Task: estimate the HSE06 + spin-orbit coupling result for holes in LaPdSbO6 (space group P-31c) (remark: The holes are so heavy that they may hop rather than move in bands, which the calculation assumes).
Answer: Seebeck coefficient at 600 K (doping 1e+18 per cm³) 844 μV/K, Seebeck coefficient at 600 K (doping 1e+19 per cm³) 646 μV/K, Seebeck coefficient at 600 K (doping 1e+20 per cm³) 447 μV/K and Seebeck coefficient at 600 K (doping 1e+21 per cm³) 249 μV/K

Q: What does r²SCAN give for hexagonal ThAu₂ (space group P6/mmm, #191)?
A: The plasma energy is 4.6 eV, the root mean square Fermi speed is 0.60 ×10⁶ m/s, the states of both spins at Fermi level is 0.51 per eV per atom, the electron phonon coupling lambda is 0.39, the transport electron phonon coupling is 0.39 and the phonon energy below which half of the transport coupling lies is 8.9 meV.

Task: estimate the r²SCAN+U result for cubic Mn₁₅O₂₀Br₆ (space group Fm-3m, #225).
Answer: volume 13.6 Å³/atom

Q: What does r²SCAN+U give for tetragonal Y₂MnO₄(AsO₄) (space group I-4m2, #119) (T = 600 K)?
A: The lattice thermal conductivity (a) is 4.3 W/(m K), the lattice thermal conductivity (b) is 4.3 W/(m K) and the lattice thermal conductivity (c) is 6.6 W/(m K).

Q: What does r²SCAN+U give for Ba2FeScO5 (space group P21/m)?
A: The calculated least direct gap is 2.98 eV.

Q: What does r²SCAN give for monoclinic Y₂SnF₈ (space group C2/m, #12) (remark: has imaginary modes; without LO-TO splitting)?
A: The highest zone-center phonon frequency is 460 cm-1.

Q: What does r²SCAN give for tetragonal Ba₂CaSi₄B₂O₁₄ (space group I-42m, #121)?
A: The powder d is 0.56 pm/V, the largest d with pump and harmonic polarised alike is 0.77 pm/V and the Miller ratio is 0.120 pm/V.

Task: estimate the HSE06 + spin-orbit coupling result for monoclinic Cu₂HfSe₃ (space group C2/m, #12).
Answer: undoped carriers of each sign (600 K) 4.9e+14 per cm³ and undoped carriers of each sign (900 K) 5.6e+16 per cm³